Calculated properties

When the C<sub>O</sub>-Si<sub>Hf</sub> complex in ordered Hf<sub>0.5</sub>Zr<sub>0.5</sub>O<sub>2</sub> (Pc) (polar o-phase, alternating Hf/Zr (001) layers, q = +4, 4-coordinate O site, defect point group C1) is calculated with HSE06 at r2SCAN's lattice, the mean separation of the defect's carbon atom from 2 neighbouring oxygen atoms is 1.272 Å and the mean separation of the defect's silicon atom from 2 neighbouring oxygen atoms is 1.663 Å.
We ran LAK on r2SCAN geometries on an O atom (bonded to 3 Ga; 3.27 Å from the defect) at an O vacancy (charge +2; the missing O was bonded to 2 In and 1 Ga; nearest metals In at 2.2 Å, Ga at 2.3 Å, In at 2.4 Å, In at 3.3 Å and Ga at 3.6 Å) in low-density amorphous InGaZnO<sub>4</sub> (5.53 g/cm³) (remark: such values missed their lab check; a learned potential made the glass) and found that its ¹⁷O NMR quadrupolar coupling parameter C_Q is 4.47 MHz.